First-principles data

- SrB2 (P6/mmm): r2SCAN meta-GGA volume 14 A^3/atom
- ZnHBr (P212121): r2SCAN+rVV10 volume 19 A^3/atom
- Ga3SbO7 (R3c): r2SCAN meta-GGA volume 11 A^3/atom
- CaSc3N4 (Pm-3m): r2SCAN meta-GGA volume 12 A^3/atom